formula; symmetry; case; method; remark; result
Zr2NbSi2; P4/mbm, No. 127; -; DFT (PBEsol); -; "DOS within ~0.4 eV of EF 0.485 states/eV per atom; VRH shear modulus G 111.2 GPa; Young's modulus (Voigt–Reuss–Hill average) 271.6 GPa; elastic stiffness constant C11 321.7 GPa; elastic stiffness constant C12 88.79 GPa; elastic stiffness constant C13 102.5 GPa"
NaLiCuF6 (11-20) surface; P312, No. 149; film 5.0 angstroms in thickness; DFT (LDA); doubtful: it includes the strain energy of another functional's geometry; surface energy 0.73 J m-2
Y2Pt2In; P4/mbm; -; r²SCAN+SOC; -; E_f -1.17 eV/atom
SrMg5Te5Se; Cm, No. 8; -; evGW0@r²SCAN; -; calculated bandgap 2.06 eV
CuIrS2 (11-20) surface; R-3m, No. 166; film 7.1 angstroms in thickness; rev-vdW-DF2; -; ionisation energy 5.31 eV
ordered GaP0.5As0.5; P-4m2, No. 115; neutral point defect Ga_{As}, 32-site supercell; DFT (PBEsol); doubtful; "cell spin magnetic moment 0.122 Bohr magnetons; largest single-site spin moment (m_max) 0.018 Bohr magnetons"
Hf3Te2; I4/mmm, No. 139; vanadium substituting for Hf (10-fold site), 1 out of 15; BEEF-vdW; -; DOS within ~0.4 eV of EF 0.614 states/eV per atom
ordered CaAuP0.5Sb0.5 (11-20) surface; P3m1, No. 156; film 4.4 angstroms in thickness; DFT (PBEsol); -; electron affinity (EA) 3.01 eV
Y2Mo2O7; Fd-3m, No. 227; -; DFT (r2SCAN); -; "DOS within ~0.4 eV of EF 0.222 states/eV per atom; DOS spin polarization near EF 99.97 %; largest single-site spin moment (m_max) 1.324 Bohr magnetons"
Rh3Ge2; P-3m1; neutral H interstitial, 30-atom cell, Ge-rich; DFT (PBEsol); doubtful; E_f 0.23 eV
Ba2UCuO6; I4/m; -; DFT (r2SCAN); -; volume 14.9 A^3/atom
Nb7Ir6 (10-11) surface; R-3m, No. 166; film 8.9 angstroms in thickness; v2-sregTM; -; DOS within ~0.2 eV of EF 1.032 states/eV per atom
Fe4Pt4Ni (100) surface; I4/mmm, No. 139; film 12.1 angstroms in thickness; hybrid DFT (HSE06); -; work function φ 4.53 eV
InGaSe3; Cc, No. 9; neutral point defect v_{Se} (next to 1 Ga and 1 In), 30-site supercell; hybrid DFT (HSE06); -; "mean outward relaxation of the nearest neighbours around the defect -0.414 Å; maximum host-atom displacement 0.630 Å"
TiMo3Te8; Cm, No. 8; neutral point defect v_{Te} (site 2 of 4), 24-site supercell; r²SCAN+rVV10; -; DOS within ~0.4 eV of EF 0.515 states/eV per atom
Ni7In3 (010) surface; C2/m, No. 12; film 7.6 angstroms in thickness; BLYP; -; work function φ 3.96 eV
NbCo2; Fd-3m, No. 227; point defect Na_{Nb}, 1 out of 8; DFT (PBEsol); -; "unit cell dimension a 6.651 Å; doped-site bond distance d_avg, averaged over the 16 nearest neighbours 2.813 Å; volume change per atom 0.257 %"
Sc3SiTe2 (010) surface; C2/m, No. 12; film 18.0 angstroms in thickness; DFT (r2SCAN); -; surface energy 1.41 J m-2
Ca2HgI4; R-3m; -; SCAN+rVV10; -; volume 40.8 A^3/atom
potassium tetrafluoronickelate (001) surface; I4/mmm, No. 139; film 6.5 angstroms in thickness; hybrid DFT (HSE06); not the ground state; magnetization M 0.29 Bohr magnetons per atom
ordered In0.5Al0.5Se (001) surface; C2/c, No. 15; film 9.8 angstroms in thickness; DFT (r2SCAN); -; surface energy 0.46 J m-2
In6Sn; R-3, No. 148; -; DFT (r2SCAN); -; DOS within ~0.2 eV of EF 0.432 states/eV per atom
In3Al5PAs7; Pm; neutral P interstitial, 32-atom cell; PBEsol+D3(BJ); -; "calculated largest spacing between adjacent energy levels near the Fermi level 0.228 eV; calculated energy gap between occupied and unoccupied states 0.000 eV"
RuCoGa2 (110) surface; Fm-3m, No. 225; film 4.1 angstroms in thickness; HSE12s; doubtful; work function φ 4.43 eV
La3Al2I2; P-1; Si substituting for Al (3-fold site), 1 in 8; DFT (PBEsol); -; DOS within ~0.4 eV of EF 0.674 states/eV per atom
RuCoCu; -; (10-10)-oriented film, ~9 Å thick, outermost Cu replaced by Ni; hybrid DFT (HSE06); -; magnetization M 1.18 Bohr magnetons per atom
GaBNP; C2/m, No. 12; 2D form, number of layers: 3; DFT (LDA); -; ionisation energy 5.80 eV
Ti3MoCo2; -; (101) film, about 9 Å thick ({310} on the underlying cubic axes), with Ru for the outermost Co; DFT (r2SCAN); -; "DOS within ~0.2 eV of EF 0.640 states/eV per atom; DOS spin polarization near EF 32.22 %; largest single-site spin moment (m_max) 1.329 Bohr magnetons"
lithium yttrium double tungstate; P2/c, No. 13; point defect Cu_{Li}, 1 out of 4; DSH; -; "calculated largest spacing between adjacent energy levels near the Fermi level 4.134 eV; calculated energy gap between occupied and unoccupied states 4.134 eV"
CuGa5O8; F-43m; neutral Ga vacancy (6-fold site), 28-atom cell, from the pure elements; DFT (r2SCAN); -; E_f 4.04 eV
YInSe3 (11-20) surface; R3c, No. 161; film 10.6 angstroms in thickness; DFT (PBEsol); -; electron affinity (EA) 4.79 eV
HfFeB4; Cmmm; -; SG4; -; DOS within ~0.4 eV of EF 0.344 states/eV per atom